First-principles data

Calculations on Li$_{2}$MgO$_{2}$ in P$\bar{3}$m1 with r²SCAN yield a volume of 8.4 Å³/atom.